DFT results

compound; symmetry; system; method; remark; result
ordered Hf₀.₅Zr₀.₅O₂; Cmmm; W at an interstitial site (Wᵢ), each chemical potential set to the energy per atom of the pure element; hybrid DFT (HSE06); "a lower state may be missing; a hybrid suits this metal reservoir poorly; not checked against measurements"; "midgap formation energy 2.56 eV; preferred defect charge q with the electron chemical potential at mid-gap 4 e; defect formation energy at the valence band maximum (q = +5) -10.62 eV; defect formation energy at the valence band maximum (q = +4) -8.08 eV; defect formation energy at the valence band maximum (q = +3) -5.14 eV; defect formation energy at the valence band maximum (q = +2) -1.97 eV"
zinc-blende CdTe; F-43m; Au on Cd's site, with the pure elements as reservoirs; hybrid DFT (HSE06); not checked against measurements; "midgap formation energy 1.45 eV; preferred defect charge q with the electron chemical potential at mid-gap -1 e; defect formation energy at the valence band maximum (q = 0) 1.86 eV; defect formation energy at the valence band maximum (q = -1) 2.24 eV"
cubic Y2O3; Ia-3; Ru on Y's site, on the 8a site with 6 O neighbours at a mean 2.28 Å, with the pure elements as reservoirs; r²SCAN with HSE06 band edges; not checked against measurements; "midgap formation energy 8.15 eV; preferred defect charge q with the electron chemical potential at mid-gap 1 e"
wurtzite GaN; P6₃mc; Si-on-Ga substitution (SiGa), each chemical potential set to the energy per atom of the pure element; rev-vdW-DF2 with HSE06 band edges; not checked against measurements; "midgap formation energy -1.77 eV; preferred defect charge q with the electron chemical potential at mid-gap 1 e"
ZnInGaO4; R3m; Au on Zn's site, with the pure elements as reservoirs; r²SCAN with HSE06 band edges; not checked against measurements; "midgap formation energy 4.45 eV; preferred defect charge q with the electron chemical potential at mid-gap 1 e"
Te-I; -; Si on a lattice site (SiTe), each chemical potential set to the energy per atom of the pure element; hybrid DFT (HSE06); "an unsure finite-size correction; not checked against measurements"; "midgap formation energy 0.86 eV; preferred defect charge q with the electron chemical potential at mid-gap -2 e; defect formation energy at the valence band maximum (q = -2) 1.58 eV"
rhombohedral InSe; -; As-on-Se substitution (AsSe), Wyckoff 3a site with 3 In neighbours, mean distance 2.65 Å, chemical potentials set to the elemental phases; hybrid DFT (HSE06); not checked against measurements; "midgap formation energy 1.44 eV; preferred defect charge q with the electron chemical potential at mid-gap -1 e; defect formation energy at the valence band maximum (q = 0) 1.87 eV; defect formation energy at the valence band maximum (q = -1) 2.02 eV"
zincblende GaP; -; As at an interstitial site (Asᵢ), each chemical potential set to the energy per atom of the pure element; rev-vdW-DF2 with HSE06 band edges; "a lower state may be missing; not checked against measurements"; "midgap formation energy 4.02 eV; preferred defect charge q with the electron chemical potential at mid-gap 0.00 e"
ordered Ge₀.₂₅Si₀.₇₅; P4̄m2; Ni-on-Si substitution (NiSi), ordered alloy, Wyckoff position 1c with 4 Si neighbors at an average distance of 2.36 Å, chemical potentials of the pure elements; r²SCAN with HSE06 band edges; not checked against measurements; "midgap formation energy 1.68 eV; preferred defect charge q with the electron chemical potential at mid-gap 0.00 e"
ferroelectric LiTaO₃; R3c; S-on-O substitution (SO), each chemical potential set to the energy per atom of the pure element; hybrid DFT (HSE06); not checked against measurements; "midgap formation energy 4.51 eV; preferred defect charge q with the electron chemical potential at mid-gap 0.00 e; defect formation energy at the valence band maximum (q = +4) -5.58 eV; defect formation energy at the valence band maximum (q = +2) -0.89 eV; defect formation energy at the valence band maximum (q = 0) 4.51 eV"
3C-SiC; F-43m; Gd on Si's site, with the pure elements as reservoirs; rev-vdW-DF2 with HSE06 band edges; "not converged with the cell's size; the guest's 4f shell is frozen; not checked against measurements"; "midgap formation energy 4.93 eV; preferred defect charge q with the electron chemical potential at mid-gap -1 e"
In3AlAs4; P-43m; interstitial O, an ordered alloy, with the pure elements as reservoirs; hybrid DFT (HSE06); "a lower state may be missing; not checked against measurements"; "midgap formation energy -1.65 eV; preferred defect charge q with the electron chemical potential at mid-gap 0.00 e; defect formation energy at the valence band maximum (q = 0) -1.65 eV"